Calculated properties

We ran r²SCAN on HSE06 geometries on a vacancy–Ge defect pair (VAl–GeAl) in sapphire (Al2O3) (charge +1, spin 3/2, about C3 symmetry, nucleus: Al with 6 O at 1.79 to 2.04 Å, 1.94 Å from the atom with the most spin, mean of 3 alike) (remark: a state with opposed spins is lower; the ground state is unsure; the isotropic part lacks core polarization) and found that its isotropic ²⁷Al hyperfine coupling a is -5.37 MHz and its axial ²⁷Al hyperfine coupling b (A∥ = a + 2b) is 0.39 MHz. When N on C's site next to a vacancy of Si in 3C-SiC (space group F-43m) (3C polytype, charge 0, spin 3/2, about C3v symmetry, nucleus: Si with 4 C at 1.88 to 1.89 Å, 4.61 Å from the atom with the most spin, mean of 6 alike) is calculated with PBEsol on HSE06 geometries (remark: a state with opposed spins is lower; not HSE06's ground state), the net spin on the atom (in its Voronoi cell) is 0.007 electrons. When loss of H⁻ from gaseous CHBr2⁻ to give CBr2 is calculated with ωB97M-V//ωB97X-D3(BJ) (remark: not checked against measurements), the dissociation energy at 0 K is 4.65 eV. When Y-doped rocksalt AlN with 41.7% of the cation sites substituted (zero external stress, random alloy modelled by one Al28Y20N48 SQS) is calculated with DFT (LDA) (remark: the same calculation in r2SCAN+rVV10 missed its lab check), the energy relative to the wurtzite phase is 159.0 meV per formula unit. We ran RPBE on interstitial N at the coincidence interface of tetragonal WSi2(110) with N-terminated TiN(111) (1 solute per 0.71 nm², 4:9 surface unit cell match, twist angle 0.2°, TiN strain 1.2% and 0.4%) (remark: not checked against measurements; an idealized interface, with no sites tried inside the TiN) and found that its segregation energy from an interstitial site in bulk WSi2 (negative if bound) (most stable site) is -3.22 eV. When HF-exposed hydroxylated m-ZrO2(-111) (starting surface 4.5 bridging OH/nm², HF uptake 3.0 per nm²) (1.33 nm² surface cell) is calculated with r²SCAN+rVV10 (remark: a rebuilt layer, which a real surface needn't reach), the highest occupied level of the slab (relative to vacuum) is -7.06 eV and the lowest unoccupied level of the slab (relative to vacuum) is -2.67 eV. When the reaction Mo(CH3)Cp2Cl* + H* → MoCp2Cl* + CH4* on Mo(110) is calculated with RPBE//rev-vdW-DF2 (remark: the barrier may be far too high, as the path may not begin at the reactant's lowest pose), the activation barrier from the separately adsorbed reactants is 2.24 eV. We ran DFT (r2SCAN) on an O atom (bonded to 4 Zn; 3.08 Å from the defect) at interstitial H (charge -1; as a hydroxyl; nearest metals Zn at 2.3 Å, Zn at 2.4 Å, In at 2.7 Å, Zn at 2.7 Å and Zn at 2.8 Å) in amorphous In-Zn mixed oxide with a molar In-to-Zn ratio of 1:3 (remark: such values missed their lab check; a learned potential made the glass; it may ionize in a larger cell; metals trap two of the electrons, and in HSE06 such forms are almost never as stable as charge +1) and found that its quadrupole coupling C_Q of ¹⁷O is 4.73 MHz and its field-gradient asymmetry η is 0.53. We ran DFT (r2SCAN) on an O atom (bonded to 3 In and 1 Ga; 3.06 Å from the defect) at interstitial H (charge -1; as H on metal; nearest metals In at 1.8 Å, Ga at 2.1 Å, In at 2.3 Å, Ga at 3.3 Å and In at 3.4 Å) in amorphous In-Ga mixed oxide with a molar In-to-Ga ratio of 1:1 (remark: not checked against measurements; a learned potential made the glass; usually not the lowest form at this charge; without the cell's charged background, about 0.2 eV higher per unit of positive charge; with the core hole its sign may differ) and found that its initial-state O 1s binding-energy shift (relative to its element's mean in the defect-free film) is -0.01 eV and its initial-state O 1s binding-energy shift (relative to the same atom without the defect) is -0.17 eV. When Si(nPr)(OMe)3 adsorbed on amorphous SiO2 with 2.1 OSiMe3 and 2.1 OH per nm² (adsorbed without dissociation, 0.69/nm²) is calculated with RPBE-D3//r²SCAN+rVV10 (remark: not checked against measurements; one small patch, and a learned potential made the glass; the surface is metastable, as it has a lower form), the adsorption energy (negative if bound) is -0.72 eV. We ran PBE0-D3(BJ)/SMD//B3LYP-D4 on the aqueous-phase reaction of F⁻ with Si(GeH3)2(OH)-H (SiGe cluster model) that breaks the Si-H bond (plus 3 explicit H2O, etchant conc. 1 M, proceeding associatively) (remark: this method missed its lab check) and found that its Gibbs energy of the reactant complex relative to the separated reactants (25 °C) is 16.0 kJ/mol, its Gibbs energy of the first transition state relative to the separated reactants (Si-F forms, 25 °C) is 43.6 kJ/mol, its Gibbs energy of the first intermediate relative to the separated reactants (adduct, 25 °C) is 32.3 kJ/mol, its Gibbs energy of the second intermediate relative to the separated reactants (with the bond broken and a new group on the center, 25 °C) is 85.1 kJ/mol and its Gibbs energy of the product complex relative to the separated reactants (25 °C) is -36.8 kJ/mol. We ran PBE0-D3(BJ)//ωB97X-D3(BJ) on the gas-phase dissociative ionization e⁻ + WCl5(SH) → WCl5⁺ + SH + 2 e⁻ (remark: not checked against measurements) and found that its thermochemical threshold energy at 0 K is 9.99 eV. We ran HSE06 on r²SCAN geometries on Ga2O3 (space group C2/m) (β-gallia-type structure, axes b < c < a, β = 104°, in shear on (001) along [010], other stresses relaxed) (remark: the same calculation in r2SCAN missed its lab check) and found that its ideal shear strength (estimated at r2SCAN's peak strain) is 3.16 GPa. We ran transition-state theory on HSE06-D3(BJ)//r²SCAN+rVV10 on the reaction Si (adatom) + Ga (top layer) → Si (top layer) + Ga (adatom) (an adatom's exchange into the top layer) on clean GaP(110) (1.25 nm² cell) (remark: not checked against measurements) and found that its log10 of the rate constant of crossing the barrier in s⁻¹ (400 °C) is 6.6, its log10 of the rate constant of crossing the barrier in s⁻¹ (550 °C) is 7.8 and its log10 of the rate constant of crossing the barrier in s⁻¹ (700 °C) is 8.6. When interstitial O at the asymmetric 104° grain boundary (2 -3 5)/(-1 0 -1) in MnP-type NiSi (site ranked 49 of 156 from the most stable by a learned potential, 0.79 solute atoms per nm²) is calculated with LAK + Landauer transport (remark: the same calculation in r2SCAN missed its lab check on pure metals' clean boundaries; may depend on the cell's size; may not be converged), the specific resistance added to the clean boundary's is 0.080 fΩ m², the specific resistance is 2.09 fΩ m², the mean electron reflection probability (incident from the (2 -3 5) grain) is 53.8 %, the mean electron reflection probability (incident from the (-1 0 -1) grain) is 57.0 % and the Landauer conductance per area is 0.2652 ×10¹⁵ S/m². When the aqueous cleavage of the Zr-O bond of Zr(OH)3-OZr(OH)3 (a cluster model of ZrO2) by HF2⁻ with NH4⁺ (3 further explicit waters, etchant at 1 mol/L, its parts already together, a path on which the metal first binds the new group) is calculated with B3LYP-D4/C-PCM (remark: this method missed its lab check; rough, as its top isn't a saddle; the metal has fewer neighbors than in many solids, so may react far more easily than its film; the metal may hold too few waters; ωB97M-V's barriers on metals are below measured ones; forms with a further bridge, which can be much lower, were left out), the Gibbs energy rise at 25 °C (between the two points that set ωB97M-V's barrier) is 48.0 kJ/mol.